{"compound": "W₃Mo₂Ru₃", "space_group": "No. 6", "system": "at 15 GPa", "method": "TM", "density of states within about 0.2 eV of the Fermi level [states/eV per atom]": 0.950}
{"compound": "NiAlGe", "space_group": "F-43m", "method": "mBEEF", "density of states within about 0.2 eV of the Fermi level [states/eV per atom]": 0.321, "mean Fermi velocity [10⁵ m/s]": 9.474}
{"compound": "Au₃Bi", "space_group": "No. 139", "method": "DFT-PBEsol", "density of states within about 0.2 eV of the Fermi level [states/eV per atom]": 0.424, "mean Fermi velocity [10⁵ m/s]": 6.717}
{"compound": "CuMn2Se4", "space_group": "C2/m", "method": "hybrid DFT (HSE06)", "density of states within about 0.2 eV of the Fermi level [states/eV per atom]": 0.302, "spin polarisation near the Fermi level [%]": 99.25, "largest spin moment on one atom [μB]": 4.223}